Task: estimate the optB86b-vdW result for Ti4MnCu [P4/mmm] (remark: doubtful: it includes the strain energy of another functional's geometry).
Answer: heat of formation -0.14 eV per atom

Q: What does PBEsol give for Hf₃SiC [Cmcm, No. 63] (-1.6% isotropic strain within the (001) plane)?
A: The density of states N(E) averaged over approximately EF ± 0.2 eV is 0.536 states/eV per atom, the strain-induced change in total energy is 9.341 meV atom⁻¹ and the mean biaxial stress (tension positive) is -5.574 GPa.

Task: estimate the HSE06 result for KP₃O₈ [C2/m, No. 12].
Answer: heat of formation -2.24 eV per atom

Q: What does PBEsol give for Ta₅WRu₄ [P4/mmm, No. 123]?
A: The density of states N(E) averaged over approximately EF ± 0.2 eV is 1.006 states/eV per atom.

Q: What does r²SCAN+D3(BJ) give for CH₆N₃O₄Re [P1̄, No. 2] (pressurized to 6 GPa)?
A: The d_max from O to its first coordination shell is 2.103 Å and the volume change is -15.71 %.

Q: What does HSE06 give for PbZrSi₂O₇ [C2, No. 5]?
A: The average nearest-neighbor distance at the 4-coordinate Pb site is 2.435 Å.

Q: What does PBEsol give for Rb₂LiCrI₆ [P3̄m1, No. 164] (-0.75% isotropic strain within the (0001) plane)?
A: The length of lattice vector a is 7.821 Å, the c is 6.886 Å, the crystal density is 4.513 g/cm3, the mean NN distance is 2.950 Å, the minimum first-shell distance around Li is 2.887 Å and the d_max from Li to its first coordination shell is 2.887 Å.

Q: What does MS-PBEl give for GeCl₂F [I4/mmm, No. 139]?
A: The calculated minimum direct band gap is 1.680 eV.

Task: estimate the HSE06+D3 result for CS₂ [P4₂/mnm, No. 136].
Answer: volume per atom 31.0 Å3/atom

Task: estimate the PBEsol result for HfRhCuZn [I4̄m2, No. 119].
Answer: volume per atom 14.7 Å3/atom

Task: estimate the PBEsol result for BaCuSO [Pmmm, No. 47] (uniaxial [001] strain of +1.5%).
Answer: density of states N(E) averaged over approximately EF ± 0.2 eV 0.431 states/eV per atom and ⟨vF⟩ 4.214 10⁵ m/s

Q: What does PBEsol give for Cu₂CdSiSe₂Te₂ [C2, No. 5]?
A: The volume per atom is 24.5 Å3/atom.

Q: What does HSEsol+SOC give for Tl₃ClBr₂ [P3̄m1, No. 164]?
A: The volume per atom is 34.3 Å3/atom.

Task: estimate the EV93 result for La₂Rh₂PdGe₃ [Amm2, No. 38].
Answer: density of states N(E) averaged over approximately EF ± 0.2 eV 0.492 states/eV per atom

Q: What does PBEsol give for Hf₅VC₆ [C2/m, No. 12]?
A: The 589 nm reflectivity is 46.59 %, the 589 nm refractive index is 3.614 and the 193 nm refractive index is 1.939.

Task: estimate the PET-OMat-S (machine-learned potential) result for KTiCl₃ [P6₃/mmc, No. 194].
Answer: heat of formation -1.81 eV per atom